Calculated properties

When a pair made of a substitutional Ti impurity at the Ga site and a substitutional Li impurity at the Ga site in beta-Ga2O3 (charge-state-specific ground-state geometry) is calculated with DFT-r2SCAN (remark: its two charges lie on unlike sites or axes; not checked against measurements), the (1-/0) acceptor level above the valence band is 0.44 eV, the pressure dependence of the (0/-1) level above E_V, d(E_T − E_V)/dP is 6 meV/GPa and the shift per unit pressure of the (0/-1) trap depth measured from the conduction band edge, E_C − E_T is 39 meV/GPa.